Computed values

Na3Li(SO4)2 (space group P-4) was studied in HSE06, where its theoretical least direct gap equals 6.90 eV, its density equals 2.12 g/cm³ and its energy above competing phases equals 26 meV/atom.

Within r2SCAN+U+rVV10, CsMoBr3 (space group I4/mcm, No. 140) is found to have a theoretical least direct gap of 0.39 eV.

Ba3Al2O5Cl2 (space group I4/mmm, No. 139) was studied in HSE06, where its theoretical least direct gap equals 5.12 eV.

Within HSE06, BaCdI4 (space group I4_1/a, No. 88) is found to have a theoretical least direct gap of 3.60 eV.

Ca2NiCoN2 (space group Pmmm, No. 47) was studied in r²SCAN, where its theoretical least direct gap equals 0.22 eV.

Within HSE06, Na4Ge2Te5 (space group P-1, No. 2) is found to have a theoretical least direct gap of 1.77 eV and a theoretical band gap with spin-orbit coupling of 1.63 eV.

KCaAs (space group P-6m2, No. 187) was studied in HSEsol, where its theoretical least direct gap equals 0.65 eV and its density equals 2.38 g/cm³.

Ra2AcSbO6 (space group C2/m) was studied in HSE06, where its theoretical least direct gap equals 5.23 eV, its density equals 8.68 g/cm³ and its energy above competing phases equals -55 meV/atom.

BeClF (space group Cmc2_1, No. 36) was studied in HSE06, where its theoretical least direct gap equals 8.54 eV.

Within HSE06, Ni5V2O10 (space group C2/m, No. 12) is found to have a theoretical least direct gap of 1.86 eV.

CsFe2Se3 (space group Cmcm, No. 63) was studied in HSE06, where its theoretical least direct gap equals 2.25 eV.

Hg3Se2F2 (space group I213) was studied in HSE06, where its theoretical least direct gap equals 2.94 eV.

Bi2ZnTiO6 (space group P4mm, No. 99) was studied in HSE06+D3, where its theoretical least direct gap equals 3.32 eV, its density equals 7.96 g/cm³ and its energy above competing phases equals 74 meV/atom.

Li3CuO3 (space group P4_2/mnm, No. 136) was studied in HSE06, where its theoretical least direct gap equals 2.71 eV.

Within HSE06, LiBaP7 (space group P-1) is found to have a theoretical least direct gap of 2.70 eV.

Within r²SCAN, NaFeF4 (space group Fdd2, No. 43) is found to have a theoretical least direct gap of 2.64 eV.

Within HSE06, Tl2FeVS4 (space group P4_222, No. 93) is found to have a theoretical least direct gap of 1.98 eV and a density of 5.22 g/cm³.

BaRu2O6 (space group P63/mcm) was studied in r²SCAN, where its theoretical least direct gap equals 1.03 eV.

Within r²SCAN, Li2BaCaN2 (space group P2_1/m, No. 11) is found to have a theoretical least direct gap of 1.67 eV.

K2Te (space group Fm-3m, No. 225) was studied in r2SCAN0, where its theoretical least direct gap equals 3.85 eV, its density equals 2.51 g/cm³ and its energy above competing phases equals -186 meV/atom. As measured, it has a density of 2.52 g/cm³ (fluorite, pycnometric).

Cs3As (space group Cmcm, No. 63) was studied in HSE06, where its theoretical least direct gap equals 1.27 eV.

Na2CaMgF6 (space group R3, No. 146) was studied in r2SCAN0, where its theoretical least direct gap equals 10.35 eV, its density equals 2.90 g/cm³ and its energy above competing phases equals 47 meV/atom.

Within HSE06, NaH2PO4 (space group Fdd2, No. 43) is found to have a theoretical least direct gap of 7.39 eV, a density of 2.42 g/cm³ and an energy above competing phases of 13 meV/atom. Experimentally, NaH2PO4 (P21/c) has a density of 2.36 g/cm³.

Within r2SCANh, CaBeNF (space group I2_12_12_1, No. 24) is found to have a theoretical least direct gap of 4.31 eV, a density of 2.93 g/cm³ and an energy above competing phases of 419 meV/atom.